We ran SevenNet-l3i5 (machine-learned potential) on the Hf-Mo-Ir compound Hf5MoIr4 (No. 123) and found that its shear modulus (Hill average) is 13.25 GPa, its Young's modulus (Hill average) is 38.79 GPa, its elastic constant C11 is 178.1 GPa, its elastic constant C12 is 173.9 GPa, its elastic constant C13 is 175.9 GPa and its elastic constant C33 is 200.7 GPa. We ran PET-OMat-S (machine-learned potential) on Hf3Zr2O10 (R-3m) and found that its shear modulus (Hill average) is 110.7 GPa, its Young's modulus (Hill average) is 287.6 GPa, its elastic constant C11 is 379.6 GPa, its elastic constant C12 is 142.4 GPa, its elastic constant C13 is 194.7 GPa and its elastic constant C33 is 327.4 GPa. When ZrTiFe2Ir2Al2 (No. 115) is calculated with PET-OMat-S (machine-learned potential), the shear modulus (Hill average) is 103.0 GPa, the Young's modulus (Hill average) is 262.7 GPa, the elastic constant C11 is 329.9 GPa, the elastic constant C12 is 127.5 GPa, the elastic constant C13 is 124.9 GPa and the elastic constant C33 is 334.5 GPa. When BaSrAl4Se4Te4 (C222) is calculated with PET-MAD-S 1.6 (machine-learned potential), the shear modulus (Hill average) is 12.37 GPa, the Young's modulus (Hill average) is 32.18 GPa, the Poisson's ratio (Hill average) is 0.301, the longitudinal speed of sound in a polycrystal is 3.169 km/s, the transverse speed of sound in a polycrystal is 1.690 km/s and the elastic Debye temperature is 177.5 K. We ran PET-OMAD-S (machine-learned potential) on the Ta-Au compound Ta7Au6 (No. 166) and found that its shear modulus (Hill average) is 39.71 GPa, its Young's modulus (Hill average) is 112.2 GPa, its elastic constant C11 is 283.9 GPa, its elastic constant C12 is 192.6 GPa, its elastic constant C13 is 163.6 GPa and its elastic constant C33 is 320.9 GPa. We ran SevenNet-l3i5 (machine-learned potential) on Sc2MnCuSi4 (Amm2) and found that its shear modulus (Hill average) is 44.32 GPa, its Young's modulus (Hill average) is 116.2 GPa, its Poisson's ratio (Hill average) is 0.311, its longitudinal speed of sound in a polycrystal is 5.960 km/s, its transverse speed of sound in a polycrystal is 3.119 km/s and its elastic Debye temperature is 424.9 K. We ran DFT-r2SCAN on the Nb-Ir-Ga-Bi compound Nb2Ir2GaBi (No. 122) and found that its shear modulus (Hill average) is 68.47 GPa, its Young's modulus (Hill average) is 181.9 GPa, its elastic constant C11 is 257.3 GPa, its elastic constant C12 is 138.4 GPa and its elastic constant C13 is 135.6 GPa. When the Pt-Ag compound PtAg3 (No. 139) (keeping the PtZn3 lattice) is calculated with PET-OMat-S (machine-learned potential), the shear modulus (Hill average) is 58.98 GPa, the Young's modulus (Hill average) is 165.4 GPa, the elastic constant C11 is 329.3 GPa, the elastic constant C12 is 309.5 GPa, the elastic constant C13 is 232.8 GPa and the elastic constant C33 is 335.3 GPa. We ran PET-OMat-S (machine-learned potential) on Cd3Hg3S2Te4 (No. 156) and found that its shear modulus (Hill average) is 13.04 GPa, its Young's modulus (Hill average) is 35.06 GPa, its elastic constant C11 is 54.90 GPa, its elastic constant C12 is 31.07 GPa, its elastic constant C13 is 25.25 GPa and its elastic constant C33 is 65.83 GPa. We ran PET-OMat-S (machine-learned potential) on the Mn-Co-Zn compound Mn5CoZn4 (No. 123) (remark: doubtful: it relaxed to a cell whose proportions differ from the given one's by over 8%) and found that its shear modulus (Hill average) is 45.55 GPa, its Young's modulus (Hill average) is 117.9 GPa, its elastic constant C11 is 145.0 GPa, its elastic constant C12 is 56.63 GPa, its elastic constant C13 is 89.42 GPa and its elastic constant C33 is 100.8 GPa. When magnesium zinc telluride (MgZn2Te3) (No. 44) is calculated with DFT-PBEsol, the shear modulus (Hill average) is 18.41 GPa, the Young's modulus (Hill average) is 48.63 GPa, the Poisson's ratio (Hill average) is 0.321, the longitudinal speed of sound in a polycrystal is 3.730 km/s and the transverse speed of sound in a polycrystal is 1.917 km/s. When Be4Mg2SeTe5 (Cm) is calculated with PET-OMAD-S (machine-learned potential), the shear modulus (Hill average) is 23.32 GPa, the Young's modulus (Hill average) is 60.55 GPa, the Poisson's ratio (Hill average) is 0.298, the longitudinal speed of sound in a polycrystal is 4.234 km/s, the transverse speed of sound in a polycrystal is 2.270 km/s and the elastic Debye temperature is 259.8 K.